First-principles data

SevenNet-l3i5 (machine-learned potential) gives ScAlO3 (R32) a formation energy of -3.19 eV/atom.